Computed values

With LDA, we obtain for Ca2PdO4 (space group Cmmm) an atomic volume of 13.6 Å³/atom. With N12-SX, we obtain for FePdOTe (space group P4/nmm) (under 3 GPa) a magnetic moment per atom of 0.90 μB per atom. Calculations on CsZn2 (space group Imma) (on the lattice of CsHg2) with TASK yield a computed energy band gap of 0.00 eV. Calculations on GaCuGe (space group F-43m) with rSCAN yield an atomic volume of 16.2 Å³/atom. With HSE06, we obtain for SnGe2SiO8 (space group P-4) a computed direct gap E_g,dir of 5.290 eV. With r2SCAN+D3(BJ)-ATM, we obtain for HfZnO3 (space group R3c) (remark: without LO-TO splitting) a highest optical phonon frequency at Γ of 763 cm⁻¹. With PBEsol, we obtain for Ag2CuSc2 (space group I4/mmm) a cell length a of 3.390 Å, a length of lattice vector c of 15.24 Å, a volumetric mass density of 7.002 g/cc, a mean nearest-neighbor separation of 2.833 Å and a mean interatomic distance between copper and its 8 nearest neighbouring atoms of 2.835 Å. Calculations on Rb2KInBr4 (space group P2/m) with LDA (remark: doubtful: it includes the strain energy of another functional's geometry) yield a formation enthalpy of -1.66 eV atom⁻¹. Calculations on ZnCu6Ni (space group P4/mmm) with PBEsol yield an elastic constant C33 of 210.9 GPa, an elastic constant C44 of 98.31 GPa, a Poisson's ratio from the Hill-averaged bulk and shear moduli of 0.337, an isotropic aggregate V_P of 5.208 km s⁻¹, a polycrystalline transverse sound velocity of 2.582 km s⁻¹ and an elastic-constant Debye temperature T_D of 383.6 K. With LDA, we obtain for MnSrCs2Br6 (space group P-3m1) a maximum local spin moment of 4.267 Bohr magnetons. Calculations on TaGaBaO5 (space group C2/c) with HLE16 yield an electron band mass of 1.03 m₀. Calculations on B3N2As (space group P3m1) (at 6 GPa) with LAK yield a computed energy band gap of 0.00 eV. With PBEsol, we obtain for Y2LaO4I (space group P4/mmm) an atomic volume of 18.5 Å³/atom. Calculations on Li2Sn2BrCl5 (space group P1) with r2SCAN+rVV10 yield a formation enthalpy of -1.53 eV atom⁻¹. Calculations on AuCaB (space group P-6m2) with r2SCAN yield a formation enthalpy of -0.17 eV atom⁻¹. With PBEsol, we obtain for Cu8Mn (space group I4/mmm) (remark: not the ground state) a polycrystalline transverse sound velocity of 2.463 km s⁻¹ and an elastic-constant Debye temperature T_D of 364.3 K. With PBEsol, we obtain for GaZrGe2 (space group I4/mmm) a B_0 of 104 GPa. With r2SCAN, we obtain for Al2Ca3Se6 (space group R3) (remark: without LO-TO splitting) a highest optical phonon frequency at Γ of 414 cm⁻¹. Calculations on PtNO2F6 (space group Cmmm) (under 2 GPa) with r2SCAN+D3(BJ) yield an average DOS within approximately ±0.2 eV of the Fermi level of 0.527 states/eV per atom, a DOS spin polarization near E_F of -93.85 % and a maximum local spin moment of 0.415 Bohr magnetons. With PBEsol, we obtain for InLiSSe (space group I212121) (uniaxial strain ∥ [100]: +1.5%) a lowest zone-center optical phonon frequency (negative if imaginary) of 70.95 cm⁻¹, an ε_∞ (isotropic average) of 5.619 and a directionally averaged long-wavelength refractive index of 2.370. Calculations on Al9Cu2Sr (space group P6/mmm) with WC yield an atomic volume of 18.2 Å³/atom. With PET-OMAD-S (machine-learned potential), we obtain for Ga2InN2As (space group Imm2) a formation enthalpy of -0.20 eV atom⁻¹. With LDA, we obtain for InPtSi (space group F-43m) an atomic volume of 18.5 Å³/atom. Calculations on BiSb3SeTe5 (space group R3m) with rVV10 (remark: without LO-TO splitting) yield a highest optical phonon frequency at Γ of 160 cm⁻¹. Calculations on LaSc2Zn (space group P4mm) with N12 yield a computed energy band gap of 0.00 eV. With GFN1-xTB (tight binding), we obtain for SnSiGe5C (space group Cm) a Γ-point frequency of the computational cell's topmost phonon branch of 505.9 cm⁻¹ and a ΔE_mix vs. Cm SnSi6C and Cm SnGe6C of 21.60 meV per atom. Calculations on ZnCd2SeTe2 (space group Imm2) with PBEsol yield an electron band mass of 0.06 m₀. Calculations on Ag6As2O6SeS (space group R3) with MACE-MPA-0 (machine-learned potential) yield a formation enthalpy of -0.44 eV atom⁻¹. Calculations on Cu6S2Se (space group I4/mmm) with r2SCAN+D3(BJ) yield a computed energy band gap of 0.00 eV. With PBEsol, we obtain for RuPSe (space group P21/c) (+1.5% biaxial strain in the (001) plane) a lowest zone-center optical phonon frequency (negative if imaginary) of 131.7 cm⁻¹. Calculations on Ag2Cs3I (space group P4/mmm) with PBEsol yield an atomic volume of 42.5 Å³/atom. Calculations on Cd6ZnTe7 (space group R3m) with r2SCAN yield a computed direct gap E_g,dir of 1.138 eV.